Calculated properties

Within r²SCAN-L, AgLa₂Pd₂ (space group Cmmm, #65) ((001) in-plane biaxial strain of -1%) is found to have a N(E) within ~0.2 eV of EF of 0.711 states/eV per atom.
Within optB88-vdW, AlC₂Hf₄Se (space group P6̄m2, #187) is found to have a N(E) within ~0.2 eV of EF of 0.199 states/eV per atom.
MnRh2In (space group P4/mmm) (+1% biaxial strain in the (001) plane) was studied in optB86b-vdW, where its N(E) within ~0.2 eV of EF equals 0.716 states/eV per atom, its mean magnitude of the group velocity on the Fermi surface equals 2.290 10⁵ m/s, its spin polarization P close to the Fermi level equals 69.47 %, its highest spin magnetic moment among all atomic sites equals 3.545 μB, its strain energy Es equals 2.087 meV atom⁻¹ and its mean in-plane stress σ∥ (positive = tensile) equals 2.103 GPa.
Within TPSS, BiVF6 (space group Fm-3m) (remark: doubtful: the average over energy may be far from the value at the Fermi level itself, and can even change the other way) is found to have a N(E) within ~0.2 eV of EF of 1.008 states/eV per atom.
Cu₆GePt (space group P6̄m2, #187) was studied in MS1, where its N(E) within ~0.2 eV of EF equals 0.289 states/eV per atom.
Within BLYP, Ir₅W (space group Amm2, #38) is found to have a N(E) within ~0.2 eV of EF of 0.799 states/eV per atom.
CaPdAs (space group P-6m2) was studied in LAK, where its N(E) within ~0.2 eV of EF equals 0.458 states/eV per atom and its mean magnitude of the group velocity on the Fermi surface equals 6.335 10⁵ m/s.
Within PBEsol, MgNiZr (space group P6̄2m, #189) is found to have a N(E) within ~0.2 eV of EF of 0.853 states/eV per atom, a G_Hill of 29.20 GPa, an isotropic Young's modulus in the Voigt–Reuss–Hill (VRH) scheme of 80.40 GPa, an elastic constant C11 of 136.8 GPa, an elastic constant C12 of 97.16 GPa and an elastic constant C13 of 96.47 GPa.
Within PBEsol, AlAuB₄ (space group P6/mmm, #191) is found to have a N(E) within ~0.2 eV of EF of 0.139 states/eV per atom.
CaGe₂Rh₃ (space group P6/mmm, #191) ([0001] axis strained uniaxially by -2%) was studied in LDA (remark: doubtful: the k-mesh, or the interpolation on it, may be too coarse), where its N(E) within ~0.2 eV of EF equals 0.317 states/eV per atom.
In₂Ni₃Se₂ (space group R3̄m, #166) ([11̄00] axis strained uniaxially by -0.5%) was studied in LDA, where its N(E) within ~0.2 eV of EF equals 0.550 states/eV per atom.
CrPt₂ (space group Immm, #71) was studied in r2SCAN (remark: not the ground state; doubtful), where its N(E) within ~0.2 eV of EF equals 0.840 states/eV per atom and its mean magnitude of the group velocity on the Fermi surface equals 3.749 10⁵ m/s.